Computed values

Calculations on MoO2 adsorbed on the Si-terminated (10-11) surface of hexagonal MoSi2 with r2SCAN+rVV10//rev-vdW-DF2 (remark: the same calculation in rev-vdW-DF2 missed its lab check) yield an adsorption energy E_ads (negative = bound) of -6.22 eV and a formation energy (reference species: Mo(s), H2O(g), H2(g)) of -1.78 eV.
With RPBE-D3//r2SCAN+rVV10, we obtain for SiH2I2 adsorbed on Si(111), with one CH3 on each top Si atom (coverage 0.87 per nm², intact) (remark: not checked against measurements) an adsorption energy (negative if bound) of -0.33 eV.
With vdW-DF2, we obtain for adsorbed AlCl3 on the NH-terminated TiN(111) surface, with NH groups occupying all of the next N positions (molecular adsorption, coverage 1.08 nm⁻²) (remark: not checked against measurements; an idealized termination; counts from the monomer, though the vapour can be largely dimers; a bond of the surface opens) an adsorption energy (negative if bound) of -1.74 eV.
With rev-vdW-DF2//r2SCAN+rVV10, we obtain for SiH2(NEt2)2 adsorbed on Si0.5Ge0.5(100)-(2×1), with one H on each dimer atom (molecular adsorption, coverage 0.41 nm⁻²) (remark: not checked against measurements; one random arrangement of the alloy) an adsorption energy (negative if bound) of -0.59 eV.